Relaxed structures from a DFT study of these cases:
- P on Si's site with added H near the interface of Si3N4 on Si(001)
- P on Si's site near the interface of Si3N4 on Si(001)

They can include metastable forms and reference structures, such as a clean host or a free molecule. Learned potentials proposed many of the starting structures, and made any amorphous part.

A periodic cell (H19N72PSi162), relaxed in HSE06:
254
Lattice="11.5491 0 0 0 11.5491 0 0.5542 0.4135 28.1478" pbc="T T T"
N 6.852 3.532 0.043
Si 6.547 8.942 0.026
N 11.404 5.009 0.102
N 6.538 10.63 0.119
H 0.08 5.984 0.248
N 4.023 3.941 0.459
N 4.14 0.218 0.566
Si 9.697 0.454 0.795
Si 9.918 4.548 0.974
Si 9.706 8.473 0.958
Si 2.473 3.463 1.14
Si 5.616 3.801 1.21
Si 2.535 11.519 1.232
Si 2.8 7.723 1.342
Si 5.624 11.406 1.405
Si 5.192 7.831 1.543
Si 9.95 2.367 2.21
Si 2.112 5.659 2.346
Si 9.76 6.387 2.363
Si 5.854 5.804 2.502
Si 9.615 10.205 2.477
Si 5.953 1.918 2.568
Si 2.151 9.641 2.58
Si 2.253 1.806 2.7
Si 5.69 9.674 2.924
Si 8.001 2.182 3.69
Si 7.848 6.037 3.739
Si 0.172 6.053 3.698
Si 0.186 2.15 3.783
Si 0.082 9.884 3.763
Si 3.942 5.779 3.899
Si 7.8 9.852 3.936
Si 4.118 1.922 4.069
Si 3.82 9.737 4.226
Si 0.171 4.109 5.109
Si 7.916 4.082 5.108
Si 0.134 7.926 5.135
Si 0.13 0.226 5.188
Si 7.832 0.302 5.168
Si 7.796 7.866 5.191
Si 4.036 3.928 5.304
Si 3.909 7.712 5.34
Si 3.963 0.111 5.518
Si 9.731 0.221 6.525
Si 9.818 4.062 6.516
Si 9.741 7.829 6.484
Si 2.053 4.03 6.563
Si 6.013 4.033 6.559
Si 1.966 7.849 6.64
Si 5.909 7.841 6.596
Si 1.957 0.198 6.715
Si 5.993 0.191 6.677
Si 9.632 9.783 7.768
Si 9.801 2.145 7.906
Si 9.802 5.961 7.926
Si 5.976 2.149 7.979
Si 2.045 2.157 7.993
Si 2.059 5.925 7.967
Si 5.965 5.934 7.957
Si 2.118 9.768 8.016
Si 5.996 9.761 7.964
H 10.899 9.778 8.539
Si 11.687 2.127 9.338
Si 4.016 2.154 9.306
Si 7.91 2.152 9.316
Si 7.887 5.948 9.31
Si 11.711 5.939 9.327
Si 4.017 5.96 9.296
Si 7.883 9.74 9.327
Si 4.074 9.776 9.299
P 1.05 9.741 10.006
Si 4.03 0.183 10.602
Si 7.905 0.18 10.592
Si 0.234 0.19 10.701
Si 4.009 4.072 10.688
Si 7.891 4.067 10.716
Si 11.73 4.054 10.747
Si 7.89 7.823 10.729
Si 4.034 7.852 10.704
Si 0.253 7.772 10.815
Si 5.969 0.224 11.924
Si 2.158 0.24 12.023
Si 5.929 4.086 12.05
Si 9.812 11.646 11.957
Si 2.131 4.084 12.113
Si 9.812 4.068 12.091
Si 5.941 7.826 12.102
Si 9.815 7.797 12.1
Si 2.177 7.797 12.184
Si 9.846 2.048 13.255
Si 5.912 2.126 13.319
Si 2.099 9.854 13.343
Si 5.993 9.87 13.28
Si 2.204 2.132 13.4
Si 9.816 9.755 13.37
Si 2.196 5.908 13.65
Si 5.909 5.912 13.569
Si 9.838 5.92 13.588
Si 7.891 2.016 14.523
Si 11.76 2.026 14.597
Si 4.068 10.018 14.587
Si 7.877 9.737 14.684
Si 11.734 9.778 14.723
Si 4.076 2.208 14.823
Si 7.845 5.845 14.92
Si 11.793 5.921 14.997
Si 4.072 5.904 15.152
Si 7.871 11.722 15.925
Si 4.145 8.214 15.985
Si 11.664 11.728 16.022
Si 4.038 0.28 16.138
Si 7.892 3.735 16.076
Si 11.733 3.788 16.105
Si 7.793 7.865 16.153
Si 11.859 7.978 16.252
Si 4.035 3.804 16.605
H 9.636 9.806 17.127
Si 9.706 0.678 17.283
Si 9.816 3.147 17.29
Si 9.763 8.316 17.309
Si 2.376 8.682 17.399
Si 6.054 11.701 17.394
Si 2.011 11.789 17.403
Si 5.927 8.53 17.475
Si 6.197 3.209 17.654
Si 1.828 3.305 17.738
N 6.113 10.132 18.178
N 2.126 10.247 18.258
N 6.306 1.549 18.463
N 1.645 1.64 18.483
N 2.788 7.434 18.549
H 6.396 6.68 18.829
N 5.668 7.382 18.753
N 9.822 3.992 18.876
N 6.671 4.332 18.947
N 1.355 4.52 18.944
H 11.603 7.19 18.884
H 6.85 10.096 18.89
N 4.036 5.101 19.436
Si 4.191 6.834 19.415
N 11.152 9.883 19.438
Si 9.952 11.148 19.395
Si 1.372 7.334 19.535
Si 9.843 8.711 19.618
Si 8.246 4.065 19.675
Si 11.348 4.244 19.76
Si 1.263 10.148 19.789
Si 0.801 1.364 20.045
N 8.776 10.073 20.12
N 10.692 0.864 20.218
Si 6.433 1.695 20.221
Si 5.388 4.302 20.188
Si 2.488 4.896 20.261
H 10.072 1.643 20.407
N 1.65 8.73 20.546
N 7.839 2.626 20.619
N 5.12 2.707 20.701
N 0.517 2.921 20.656
N 1.755 6.332 20.814
N 1.611 11.534 20.803
H 4.011 10.246 20.884
N 9.314 7.762 20.99
H 6.151 8.681 21.031
N 8.409 5.051 21.086
N 4.164 7.168 21.188
N 10.963 5.061 21.269
N 6.006 0.571 21.508
Si 2.587 7.719 21.53
H 6.535 5.788 21.606
Si 8.37 9.22 21.597
N 5.795 5.103 21.664
Si 9.611 6.15 21.687
N 6.644 9.236 21.727
N 3.105 4.373 21.808
N 4.006 10.405 21.891
Si 11.258 3.482 22.041
Si 8.316 3.593 21.995
Si 4.896 1.797 22.156
Si 4.295 5.698 22.207
Si 2.666 11.477 22.228
Si 5.718 10.581 22.291
N 3.182 1.578 22.358
N 9.794 2.772 22.379
H 11.6 8.74 22.478
Si 2.513 3.107 22.829
H 11.019 11.58 22.805
N 11.311 7.955 23.048
N 2.413 8.08 23.115
N 0.831 3.044 23.213
N 8.979 9.542 23.229
N 9.288 6.418 23.42
N 8.008 3.807 23.703
N 5.445 2.029 23.817
Si 9.821 8.084 23.826
N 2.097 10.845 23.799
N 10.89 11.532 23.813
N 8.228 0.944 23.866
Si 9.116 2.411 23.901
N 4.224 5.941 23.912
Si 1.11 7.427 23.935
N 6.065 10.818 24.002
N 1.369 5.787 24.096
H 4.426 7.927 24.245
Si 9.231 11.079 24.183
Si 2.665 9.255 24.31
Si 6.592 0.878 24.445
N 3.084 3.522 24.371
H 0.611 5.272 24.532
Si 8.396 5.322 24.479
Si 2.835 5.196 24.742
N 4.297 8.83 24.689
Si 11.993 2.749 24.835
Si 0.8 11.546 24.768
N 7.044 6.287 24.892
Si 5.493 5.633 25.017
N 10.288 2.519 25.067
Si 4.466 2.786 25.067
N 1.401 8.443 25.319
Si 5.56 9.768 25.283
N 1.296 1.488 25.53
N 10.096 8.402 25.548
N 5.229 4.134 25.789
N 11.948 4.089 25.898
N 8.802 10.832 25.856
N 9.112 4.881 26.016
N 11.887 10.721 26.14
N 6.571 1.001 26.188
N 3.923 1.721 26.31
Si 10.31 3.724 26.251
N 6.979 8.832 26.28
Si 11.657 9.046 26.251
Si 6.766 7.066 26.443
Si 8.815 9.222 26.351
N 2.811 5.334 26.482
N 4.753 10.569 26.522
N 5.19 6.511 26.562
Si 2.306 1.714 26.937
Si 5.034 0.624 26.997
H 4.033 10.031 26.98
Si 7.992 11.93 27.033
Si 4.434 5.058 27.064
Si 1.418 4.569 27.157
H 10.263 3.244 27.633
Si 8.575 5.078 27.682
N 7.782 6.58 27.695
Si 11.985 11.08 27.818
N 9.02 1.322 27.903
N 2.059 3.178 27.934
N 11.588 9.258 28.016
N 2.023 11.885 27.995
H 7.741 2.978 28.133
H 8.379 7.311 28.069
H 2.968 8.319 28.062
N 8.83 8.995 28.058

A periodic cell (H19N72PSi162, charge +1, net moment 1 μB), relaxed in HSE06:
254
Lattice="11.5491 0 0 0 11.5491 0 0.5542 0.4135 28.1478" pbc="T T T"
N 6.877 3.535 0.039
Si 6.56 8.943 0.019
N 11.422 5.01 0.116
N 6.555 10.63 0.116
H 0.088 5.991 0.24
N 4.052 3.946 0.47
N 4.161 0.223 0.572
Si 9.713 0.456 0.788
Si 9.928 4.556 0.974
Si 9.718 8.477 0.955
Si 2.498 3.46 1.139
Si 5.652 3.804 1.213
Si 2.554 11.519 1.228
Si 2.829 7.722 1.34
Si 5.65 11.407 1.4
Si 5.221 7.835 1.548
Si 9.968 2.368 2.203
Si 2.138 5.659 2.34
Si 9.779 6.396 2.365
Si 5.896 5.816 2.513
Si 9.638 10.21 2.475
Si 6.006 1.908 2.561
Si 2.178 9.64 2.575
Si 2.278 1.803 2.699
Si 5.725 9.679 2.926
Si 8.047 2.161 3.717
Si 0.193 6.055 3.688
Si 0.204 2.155 3.768
Si 7.89 6.061 3.773
Si 0.108 9.886 3.753
Si 3.973 5.779 3.887
Si 7.835 9.853 3.947
Si 4.165 1.922 4.037
Si 3.85 9.74 4.217
Si 0.192 4.11 5.094
Si 7.937 4.082 5.105
Si 0.18 7.93 5.122
Si 0.173 0.233 5.17
Si 7.901 0.27 5.223
Si 7.862 7.902 5.246
Si 4.075 3.916 5.273
Si 3.955 7.712 5.321
Si 4.021 0.124 5.488
Si 2.094 4.012 6.513
Si 9.837 4.064 6.5
Si 9.836 7.864 6.548
Si 9.83 0.202 6.591
Si 6.032 4.034 6.551
Si 2.012 7.843 6.612
Si 5.938 7.841 6.6
Si 2.016 0.232 6.662
Si 6.024 0.193 6.684
Si 9.81 2.166 7.912
Si 2.094 5.899 7.907
Si 9.803 5.952 7.922
Si 2.083 9.795 7.945
Si 9.804 9.786 7.942
Si 2.053 2.168 7.974
Si 5.982 2.155 7.975
Si 5.974 5.931 7.955
Si 5.98 9.761 7.966
Si 0.195 5.88 9.242
Si 4.014 2.164 9.289
Si 7.91 2.158 9.314
Si 11.691 2.17 9.327
Si 7.89 5.942 9.314
Si 4.014 5.956 9.281
P 0.199 9.812 9.279
Si 4.021 9.778 9.319
Si 7.89 9.744 9.362
Si 0.702 7.851 10.36
Si 4.025 0.196 10.587
Si 7.878 0.194 10.601
Si 11.711 0.185 10.617
Si 4 4.074 10.679
Si 7.873 4.066 10.72
Si 4.038 7.845 10.697
Si 7.821 7.811 10.736
Si 11.713 4.079 10.756
H 10.817 7.726 11.37
Si 2.111 0.195 11.943
Si 5.944 0.223 11.93
Si 5.908 4.084 12.049
Si 9.783 11.651 11.954
Si 2.113 4.083 12.094
Si 9.785 4.076 12.094
Si 5.91 7.822 12.116
Si 2.2 7.854 12.152
Si 9.552 7.776 12.292
Si 2.132 2.101 13.343
Si 5.877 2.125 13.316
Si 9.815 2.052 13.255
Si 2.063 9.872 13.344
Si 5.968 9.87 13.282
Si 9.766 9.791 13.407
Si 2.115 5.926 13.606
Si 5.866 5.904 13.572
Si 9.755 5.868 13.663
Si 7.854 2.01 14.521
Si 11.723 2.019 14.595
Si 4.04 10.024 14.58
Si 7.83 9.749 14.714
Si 11.7 9.773 14.727
Si 4.016 2.187 14.787
Si 7.768 5.82 14.969
Si 11.746 5.925 15.004
Si 4.006 5.92 15.12
Si 7.835 11.733 15.944
Si 4.108 8.218 15.975
Si 11.634 11.726 16.024
Si 4.005 0.281 16.133
Si 7.853 3.711 16.094
Si 11.711 3.784 16.101
Si 7.762 7.863 16.164
Si 11.831 7.978 16.259
Si 3.984 3.797 16.575
H 9.608 9.806 17.113
Si 9.681 0.676 17.29
Si 9.793 3.144 17.291
Si 9.735 8.318 17.315
Si 2.352 8.683 17.403
Si 6.015 11.704 17.403
Si 1.984 11.788 17.404
Si 5.893 8.53 17.471
Si 6.161 3.198 17.66
Si 1.803 3.305 17.738
N 6.069 10.132 18.175
N 2.103 10.247 18.255
N 6.264 1.546 18.471
N 1.623 1.64 18.477
N 2.761 7.431 18.543
N 5.637 7.372 18.733
H 6.367 6.671 18.805
N 9.805 3.99 18.871
N 6.646 4.326 18.942
N 1.335 4.522 18.939
H 11.58 7.192 18.887
H 6.792 10.094 18.902
N 4.014 5.093 19.429
Si 4.166 6.827 19.41
N 11.136 9.886 19.433
Si 9.936 11.151 19.405
Si 1.35 7.332 19.539
Si 9.826 8.716 19.623
Si 8.225 4.063 19.672
Si 11.33 4.242 19.759
Si 1.247 10.149 19.793
Si 0.789 1.365 20.05
N 8.761 10.076 20.126
N 10.68 0.869 20.218
Si 6.416 1.694 20.229
Si 5.368 4.301 20.192
Si 2.47 4.892 20.264
H 10.061 1.642 20.432
N 1.634 8.73 20.545
N 7.827 2.624 20.616
N 5.107 2.708 20.71
N 0.511 2.924 20.657
N 1.742 6.331 20.814
N 1.602 11.535 20.803
H 4.008 10.25 20.884
N 9.302 7.763 20.988
N 8.397 5.049 21.081
H 6.13 8.659 21.063
N 4.151 7.168 21.179
N 10.951 5.061 21.265
N 5.997 0.57 21.513
Si 2.576 7.721 21.529
H 6.524 5.792 21.597
Si 8.358 9.219 21.604
N 5.782 5.109 21.659
Si 9.599 6.15 21.683
N 6.633 9.233 21.735
N 3.095 4.377 21.81
N 3.998 10.405 21.891
Si 11.254 3.486 22.044
Si 8.311 3.591 21.992
Si 4.888 1.796 22.164
Si 4.285 5.702 22.209
Si 2.66 11.478 22.23
Si 5.709 10.58 22.297
N 3.175 1.579 22.363
N 9.79 2.769 22.373
H 11.604 8.744 22.482
Si 2.51 3.111 22.835
H 11.025 11.579 22.806
N 11.313 7.956 23.047
N 2.414 8.079 23.114
N 0.828 3.05 23.216
N 8.979 9.543 23.229
N 9.285 6.421 23.414
N 8.009 3.809 23.702
N 5.445 2.03 23.82
Si 9.824 8.084 23.823
N 2.095 10.844 23.8
N 10.893 11.535 23.814
N 8.23 0.946 23.865
Si 9.117 2.413 23.9
N 4.224 5.944 23.914
Si 1.111 7.427 23.937
N 6.063 10.822 24.005
N 1.37 5.788 24.106
Si 9.234 11.082 24.18
H 4.428 7.928 24.252
Si 2.667 9.256 24.309
Si 6.594 0.88 24.445
N 3.085 3.524 24.376
H 0.612 5.274 24.542
Si 8.398 5.326 24.475
Si 2.837 5.198 24.75
N 4.299 8.834 24.691
Si 11.997 2.751 24.84
Si 0.802 11.547 24.77
N 7.046 6.291 24.89
Si 5.496 5.637 25.017
N 10.29 2.525 25.066
Si 4.47 2.79 25.07
N 1.406 8.443 25.319
Si 5.562 9.771 25.286
N 1.3 1.488 25.534
N 10.102 8.402 25.546
N 5.236 4.137 25.79
N 11.956 4.085 25.91
N 8.81 10.835 25.854
N 9.123 4.894 26.009
N 11.893 10.721 26.142
N 6.581 1.004 26.189
Si 10.313 3.73 26.248
Si 11.663 9.046 26.25
N 3.932 1.723 26.314
N 6.987 8.835 26.282
Si 8.824 9.224 26.347
Si 6.773 7.068 26.441
N 2.821 5.333 26.492
N 4.763 10.571 26.531
N 5.197 6.515 26.565
Si 2.315 1.714 26.938
Si 5.045 0.627 26.998
H 4.033 10.038 26.98
Si 8.004 11.932 27.028
Si 4.448 5.059 27.069
Si 1.429 4.568 27.165
H 10.247 3.253 27.632
Si 8.59 5.088 27.675
N 7.788 6.584 27.697
Si 12 11.077 27.817
N 9.031 1.322 27.904
N 2.076 3.178 27.942
N 11.602 9.257 28.018
N 2.037 11.884 27.997
H 7.768 2.981 28.127
H 8.388 7.317 28.063
H 2.998 8.322 28.061
N 8.844 8.996 28.057

A periodic cell (H19N72PSi162), relaxed in HSE06:
254
Lattice="11.5491 0 0 0 11.5491 0 0.5542 0.4135 28.1478" pbc="T T T"
N 6.862 3.556 0.015
Si 6.556 8.952 0.026
N 11.414 5.02 0.103
N 6.548 10.639 0.116
H 0.096 5.994 0.25
N 4.039 3.965 0.462
N 4.154 0.228 0.57
Si 9.708 0.463 0.796
Si 9.927 4.563 0.976
Si 9.714 8.482 0.962
Si 2.488 3.476 1.141
Si 5.643 3.827 1.198
Si 2.548 11.532 1.236
Si 2.818 7.737 1.347
Si 5.643 11.421 1.405
Si 5.211 7.844 1.548
Si 9.967 2.38 2.209
Si 2.129 5.674 2.35
Si 9.774 6.401 2.371
Si 5.994 1.948 2.538
Si 5.888 5.827 2.516
Si 9.631 10.216 2.48
Si 2.172 9.655 2.585
Si 2.273 1.823 2.701
Si 5.717 9.686 2.926
Si 8.021 2.204 3.691
Si 0.185 6.064 3.703
Si 0.202 2.16 3.783
Si 7.879 6.079 3.778
Si 0.101 9.903 3.764
Si 3.965 5.802 3.896
Si 4.171 1.979 4.023
Si 7.822 9.877 3.95
Si 3.847 9.77 4.224
Si 0.181 4.118 5.115
Si 7.93 4.102 5.115
Si 0.166 7.942 5.135
Si 0.164 0.24 5.193
Si 7.867 0.325 5.18
Si 4.049 3.953 5.302
Si 3.943 7.736 5.33
Si 7.856 7.918 5.251
Si 4.039 0.184 5.453
Si 9.765 0.225 6.549
Si 9.826 4.073 6.525
Si 2.057 0.248 6.639
Si 2.064 4.043 6.57
Si 6.022 4.041 6.562
Si 5.93 7.848 6.606
Si 2.003 7.855 6.626
Si 9.822 7.868 6.563
Si 6.019 0.201 6.677
Si 9.811 2.161 7.92
Si 2.114 9.83 7.903
Si 9.735 9.832 7.879
Si 2.036 2.162 7.992
Si 5.978 2.154 7.981
Si 2.054 5.942 7.975
Si 5.969 5.937 7.965
Si 9.815 5.962 7.954
Si 5.965 9.762 7.977
P 11.695 10.604 8.683
Si 4.007 2.156 9.294
Si 7.909 2.152 9.318
Si 7.886 5.942 9.323
Si 4.012 5.95 9.296
Si 4.005 9.757 9.333
Si 11.682 2.213 9.366
Si 11.715 5.942 9.353
Si 7.883 9.725 9.365
H 11.742 8.97 10.271
Si 4.02 0.181 10.593
Si 7.88 0.18 10.602
Si 11.703 0.239 10.592
Si 4 4.061 10.691
Si 7.881 4.057 10.727
Si 4.011 7.821 10.727
Si 11.717 4.093 10.759
Si 7.88 7.795 10.765
Si 11.742 7.643 10.945
Si 5.946 0.204 11.929
Si 9.796 11.608 11.946
Si 2.096 11.689 11.933
Si 9.797 4.048 12.105
Si 2.114 4.054 12.11
Si 5.916 4.07 12.055
Si 5.921 7.807 12.119
Si 2.166 7.741 12.215
Si 9.765 7.699 12.189
Si 9.819 2.011 13.247
Si 2.135 2.053 13.334
Si 5.882 2.106 13.318
Si 2.073 9.81 13.34
Si 5.977 9.852 13.287
Si 9.795 9.714 13.365
Si 5.883 5.887 13.583
Si 2.171 5.859 13.668
Si 9.778 5.851 13.656
Si 7.863 1.987 14.519
Si 11.727 1.994 14.591
Si 4.046 10 14.581
Si 7.862 9.716 14.689
Si 11.707 9.752 14.722
Si 4.018 2.161 14.785
Si 7.795 5.804 14.965
Si 11.764 5.891 15.014
Si 4.045 5.879 15.161
Si 7.851 11.699 15.931
Si 4.121 8.195 15.982
Si 11.645 11.702 16.023
Si 4.016 0.257 16.136
Si 7.864 3.694 16.088
Si 11.72 3.756 16.105
Si 7.772 7.845 16.162
Si 11.841 7.956 16.257
Si 4.001 3.764 16.584
H 9.622 9.788 17.122
Si 9.689 0.656 17.285
Si 9.8 3.122 17.29
Si 9.745 8.299 17.313
Si 2.358 8.667 17.402
Si 6.033 11.681 17.398
Si 1.992 11.77 17.405
Si 5.906 8.513 17.472
Si 6.174 3.175 17.655
Si 1.812 3.283 17.74
N 6.083 10.113 18.182
N 2.111 10.231 18.261
N 6.285 1.524 18.47
N 1.629 1.621 18.484
N 2.77 7.42 18.551
N 5.65 7.359 18.743
H 6.371 6.647 18.802
N 9.81 3.974 18.872
N 6.654 4.31 18.939
N 1.343 4.506 18.941
H 11.587 7.178 18.892
H 6.816 10.076 18.899
N 4.021 5.084 19.431
Si 4.175 6.818 19.411
N 11.14 9.874 19.441
Si 9.94 11.139 19.4
Si 1.357 7.322 19.541
Si 9.83 8.704 19.619
Si 8.231 4.051 19.669
Si 11.336 4.229 19.756
Si 1.252 10.136 19.794
Si 0.79 1.351 20.05
N 8.762 10.065 20.122
N 10.681 0.854 20.223
Si 6.422 1.681 20.225
Si 5.375 4.287 20.184
Si 2.476 4.883 20.261
H 10.063 1.631 20.424
N 7.829 2.615 20.62
N 1.638 8.718 20.55
N 5.109 2.695 20.702
N 0.51 2.91 20.657
N 1.747 6.319 20.817
N 1.603 11.523 20.807
H 4.009 10.239 20.887
N 9.305 7.756 20.989
N 8.4 5.042 21.078
H 6.137 8.662 21.054
N 4.156 7.158 21.182
N 10.954 5.053 21.262
N 6.001 0.563 21.515
Si 2.58 7.709 21.532
H 6.53 5.776 21.593
Si 8.362 9.213 21.601
N 5.787 5.094 21.655
Si 9.602 6.144 21.681
N 6.637 9.228 21.736
N 3.1 4.365 21.807
N 4.001 10.398 21.894
Si 11.255 3.478 22.041
Si 8.311 3.587 21.992
Si 4.891 1.79 22.16
Si 4.291 5.69 22.204
Si 2.662 11.47 22.231
Si 5.712 10.575 22.298
N 3.177 1.571 22.363
N 9.791 2.767 22.376
H 11.604 8.742 22.48
Si 2.511 3.103 22.833
H 11.026 11.577 22.807
N 11.314 7.957 23.049
N 2.416 8.077 23.116
N 0.828 3.045 23.214
N 8.98 9.542 23.227
N 9.288 6.418 23.412
N 8.009 3.808 23.702
N 5.445 2.03 23.817
Si 9.824 8.084 23.823
N 2.096 10.842 23.802
N 10.894 11.534 23.815
N 8.229 0.946 23.864
Si 9.117 2.413 23.902
N 4.226 5.94 23.907
Si 1.111 7.427 23.938
N 6.064 10.82 24.006
N 1.37 5.787 24.096
H 4.431 7.93 24.248
Si 9.234 11.082 24.18
Si 2.667 9.253 24.312
Si 6.593 0.88 24.445
N 3.085 3.522 24.373
H 0.613 5.271 24.532
Si 8.399 5.326 24.474
Si 2.837 5.197 24.742
N 4.3 8.833 24.692
Si 11.996 2.75 24.839
Si 0.804 11.547 24.772
N 7.047 6.292 24.886
Si 5.497 5.638 25.013
N 10.289 2.524 25.067
Si 4.47 2.79 25.069
N 1.403 8.442 25.321
Si 5.562 9.772 25.289
N 1.301 1.49 25.532
N 10.1 8.405 25.547
N 5.231 4.141 25.787
N 11.955 4.088 25.902
N 8.808 10.838 25.853
N 9.127 4.897 26.005
N 11.894 10.723 26.144
N 6.579 1.007 26.187
Si 10.314 3.732 26.248
N 3.931 1.725 26.312
N 6.984 8.84 26.278
Si 11.661 9.049 26.254
Si 8.821 9.228 26.35
Si 6.772 7.074 26.436
N 2.817 5.343 26.481
N 4.758 10.574 26.527
N 5.195 6.52 26.555
Si 2.314 1.72 26.94
Si 5.043 0.629 27
H 4.037 10.038 26.987
Si 8.002 11.938 27.031
Si 4.44 5.069 27.063
Si 1.425 4.575 27.158
H 10.252 3.256 27.631
Si 8.591 5.098 27.671
N 7.794 6.595 27.685
Si 11.996 11.085 27.822
N 9.032 1.327 27.901
N 2.075 3.188 27.934
N 11.597 9.262 28.02
N 2.034 11.893 27.999
H 7.744 3.001 28.108
H 8.384 7.329 28.062
H 2.988 8.335 28.067
N 8.839 9.006 28.058
